Crystal  Symmetry  Functional  Remark  Formation energy per atom [eV/atom]
Mo2Sn3Si  Fmm2  DFT-PBEsol  -  -0.01
Sn3Ge2  Imm2  PET-OMat-S (machine-learned potential)  -  0.05
MgBiSbF12  P1  rVV10  -  -2.42
Rb2CaZnF6  Fm-3m  vdW-DF-cx  doubtful: it includes the strain energy of another functional's geometry  -3.20